Simulation summary

When an adlayer of atomic Cl on N/Ti-terminated TiN(100) (1.07 nm² cell) is calculated with rev-vdW-DF2, the Φ(θ = 7.5 nm⁻²) is 6.25 eV, the adsorbate Bader charge, averaged over the adlayer, at 7.5 adsorbates/nm² is -0.49 e, the Φ(θ = 9.3 nm⁻²) is 6.25 eV, the adsorbate Bader charge, averaged over the adlayer, at 9.3 adsorbates/nm² is -0.45 e, the Φ(θ = 11.2 nm⁻²) is 6.03 eV and the adsorbate Bader charge, averaged over the adlayer, at 11.2 adsorbates/nm² is -0.45 e.
We ran rev-vdW-DF2 on an adlayer of NH on the Si termination of Mo5Si3(110) (in-plane cell area 1.01 nm²) and found that its Φ(θ = 8.0 nm⁻²) is 2.36 eV, its adsorbate Bader charge, averaged over the adlayer, at 8.0 adsorbates/nm² is -1.44 e, its Φ(θ = 9.9 nm⁻²) is 2.19 eV and its adsorbate Bader charge, averaged over the adlayer, at 9.9 adsorbates/nm² is -1.40 e.
When a freestanding [111]-oriented nanowire, 1.31 nm in diameter, of Au (Fm-3m, #225) (55 atoms/cell) is calculated with r²SCAN (remark: this method missed its lab check on elements' work functions), the work function is 5.08 eV.
When an adlayer of CH3O on the Si termination of NiSi2(111) (in-plane cell area 1.15 nm²) is calculated with rev-vdW-DF2 (remark: the surface itself rearranges; at best metastable in rev-vdW-DF2; may be far too high, as forms that rebuild the surface were set aside), the Φ(θ = 12.2 nm⁻²) is 2.71 eV and the adsorbate Bader charge, averaged over the adlayer, at 12.2 adsorbates/nm² is -0.80 e.
When NiAl(110) + 13.0 I/nm² (adsorbed on the bare surface) (surface area of 0.92 nm² per cell) is calculated with RPBE//r²SCAN+rVV10 (remark: a rebuilt layer, which a real surface needn't reach; r2SCAN+rVV10 missed its lab check on level shifts), the work function is 4.74 eV and the ΔΦ relative to the unmodified surface is 0.12 eV.
We ran RPBE//r²SCAN+rVV10 on a rearranged form of bare C54-TiSi2(001), after adsorbing 0.6 Cl per nm² (surface area of 1.57 nm² per cell) (remark: a rebuilt layer, which a real surface needn't reach) and found that its work function is 4.40 eV and its ΔΦ relative to the unmodified surface is 0.10 eV.
When surface-bound BH on the (111) facet of iridium (in-plane cell area 1.03 nm²) is calculated with rev-vdW-DF2, the Φ(θ = 23.3 nm⁻²) is 4.36 eV and the adsorbate Bader charge, averaged over the adlayer, at 23.3 adsorbates/nm² is 0.22 e.
When an adlayer of MoCp on Mo(111) (in-plane cell area 1.55 nm²) is calculated with rev-vdW-DF2 (remark: at best metastable in rev-vdW-DF2; a forced packing, past saturation), the Φ(θ = 5.8 nm⁻²) is 3.48 eV and the adsorbate Bader charge, averaged over the adlayer, at 5.8 adsorbates/nm² is -0.17 e.